Computed values

| formula | symmetry | system | theory | remark | defect formation energy [eV] |
|---|---|---|---|---|---|
| SnGe4S2Se3 | R3m | neutral selenium antisite on the tin site, 40-atom host supercell, chemical potentials taken from the elemental phases | PBEsol | - | 1.78 |
| TaCuAl6 intermetallic | P4/mmm | neutral oxygen interstitial, 32-atom host supercell, chemical potentials taken from the elemental phases | HSE06 | doubtful: it includes the strain energy of another functional's geometry | -3.03 |
| TeBr4 | P-1 | neutral native tellurium interstitial, 30-atom cell, Br-rich growth conditions | PET-OMat-S+D3(BJ) (machine-learned potential) | - | 4.30 |
| La7Ir3 | P63mc | neutral La vacancy (site 1 of 3), 40-atom cell, Ir-rich | HSE06 | doubtful: it includes the strain energy of another functional's geometry | 1.78 |
| In2Ga5Sb7 (indium gallium antimonide) | P1 | neutral lithium interstitial, 28-atom host supercell, chemical potentials taken from the elemental phases | PET-MAD-S 1.6 (machine-learned potential) | - | -0.54 |
| Cs2IrOCl5 | Cmcm | neutral Cl interstitial, 36-atom cell, from the pure elements | r²SCAN | doubtful: it includes the strain energy of another functional's geometry | 0.45 |
| AuIn2Sn2Sb (gold indium tin antimonide) | R-3m | neutral native tin interstitial, 24-atom host supercell, chemical potentials taken from the elemental phases | HSE06 | doubtful: it includes the strain energy of another functional's geometry | 0.80 |
| In2Ga2S3Se3 | C2 | neutral indium antisite on the gallium site, 30-atom host supercell, chemical potentials taken from the elemental phases | PET-OMat-S (machine-learned potential) | - | -0.14 |
| Ta3AlB8 (tantalum aluminum boride) | P6/mmm | neutral tantalum antisite on the aluminum site, 48-atom host supercell, chemical potentials taken from the elemental phases | MACE-MPA-0 (machine-learned potential) | - | -1.70 |
| InAlAsSb | Cm | neutral In vacancy (next to 4 As), 32-atom cell, from the pure elements | r²SCAN | doubtful | 3.75 |
| Zr4PdAg intermetallic | P4/mmm | neutral palladium antisite on the zirconium site (13-fold site), 24-atom host supercell, chemical potentials taken from the elemental phases | HSE06 | doubtful: it includes the strain energy of another functional's geometry | 0.60 |
| Ga6P4SbAs | C222 | neutral As-on-P antisite (site 2 of 2), 48-atom cell, from the pure elements | LDA | doubtful: it includes the strain energy of another functional's geometry | 0.06 |
| SnGe15 (tin germanide) | Amm2 | neutral germanium-site vacancy (site 8 of 11), 32-atom cell, Sn-rich growth conditions | PET-OMat-S (machine-learned potential) | - | 2.37 |
| Na2BeGeSe4 | I-4 | neutral selenium antisite on the sodium site (site 2 of 2), 32-atom host supercell, chemical potentials taken from the elemental phases | PBEsol | doubtful | 3.44 |
| MgLa2Ni3Sb4 (magnesium lanthanum nickel antimonide) | P-4m2 | neutral nickel-site vacancy (5-fold site), 30-atom host supercell, chemical potentials taken from the elemental phases | MACE-MPA-0 (machine-learned potential) | - | 0.36 |
| In4Ga3AlP8 (indium gallium aluminum phosphide) | Pm | neutral indium antisite on the gallium site (site 2 of 3), 32-atom host supercell, chemical potentials taken from the elemental phases | PBEsol | - | 0.44 |
| Pd12Zn3Bi | P4/mmm | neutral Zn vacancy (site 1 of 2), 32-atom cell, from the pure elements | r2SCAN+SOC | doubtful: it includes the strain energy of another functional's geometry | 2.44 |
| In2SnGeTe4 | P2/m | neutral tin antisite on the germanium site, 32-atom host supercell, chemical potentials taken from the elemental phases | r2SCAN+rVV10+SOC | - | -0.51 |
| Nb6FeRh intermetallic | Pm-3 | neutral iron antisite on the rhodium site, 32-atom host supercell, chemical potentials taken from the elemental phases | PET-OMat-S (machine-learned potential) | - | 1.23 |
| GaAlNP | Pmn21 | neutral native nitrogen interstitial, 32-atom host supercell, chemical potentials taken from the elemental phases | PET-OMat-S+D3(BJ) (machine-learned potential) | - | 0.62 |
| NaCd2InS4 | I-42m | neutral In-on-Na antisite, 32-atom cell, from the pure elements | HSE06 | doubtful: it includes the strain energy of another functional's geometry | 2.65 |
| BaCuSn intermetallic | P63/mmc | neutral barium-site vacancy, 24-atom host supercell, chemical potentials taken from the elemental phases | PET-MAD-S 1.6 (machine-learned potential) | - | 3.65 |
| La2Pd3Ga4Sn | P-4m2 | neutral Ga interstitial, 30-atom cell, from the pure elements | PBEsol | - | 0.96 |
| Hf2SnS5Se | - | neutral hafnium-site vacancy (next to 6 S) in a sheet, 27-atom host supercell, chemical potentials taken from the elemental phases | MS-B86bl | doubtful: it includes the strain energy of another functional's geometry | 6.76 |
| Ga7Te10 (gallium telluride) | R32 | neutral tellurium-site vacancy (site 1 of 5), 34-atom cell, Ga-rich growth conditions | r²SCAN | - | 2.29 |
| Rh6BSn4 | P63/mmc | neutral tin-site vacancy (site 1 of 3), 44-atom host supercell, chemical potentials taken from the elemental phases | vdW-DF-cx | doubtful: it includes the strain energy of another functional's geometry | 3.70 |
| Sn4SiGe3 | Pm | neutral germanium-site vacancy (next to 1 Si and 3 Sn), 32-atom host supercell, chemical potentials taken from the elemental phases | vdW-DF2 | doubtful: it includes the strain energy of another functional's geometry | -1.14 |
| V2Ir3Pt3 | P-6m2 | neutral Ir-on-Pt antisite, 24-atom cell, from the pure elements | r²SCAN | - | -0.25 |
| Hf2Zn3In intermetallic | Fmmm | neutral zinc-site vacancy (next to 6 Hf, 3 In and 2 Zn), 36-atom host supercell, chemical potentials taken from the elemental phases | r2SCAN+rVV10+SOC | doubtful: it includes the strain energy of another functional's geometry | 2.11 |
| Mg2Zn3Se3Te2 | Cm | neutral tellurium antisite on the selenium site (site 3 of 3), 30-atom host supercell, chemical potentials taken from the elemental phases | MACE-MPA-0 (machine-learned potential) | - | 0.79 |
| Ti3Ge2 (titanium germanide) | P4/mbm | neutral titanium-site vacancy (4-fold site), 30-atom cell, Ge-rich growth conditions | optB86b-vdW | doubtful: it includes the strain energy of another functional's geometry | 1.65 |
| Ga2NP | Cm | neutral nitrogen-site vacancy (site 2 of 3), 24-atom host supercell, chemical potentials taken from the elemental phases | WC | doubtful: it includes the strain energy of another functional's geometry | 2.51 |